DFT results

Task: estimate the r2SCAN result for Zn₄AuY in F-43m, no. 216 (on the lattice of YRhZn4).
Answer: average nearest-neighbor distance 2.686 angstrom and mean distance between the gold site and the 16 closest atoms 3.012 angstrom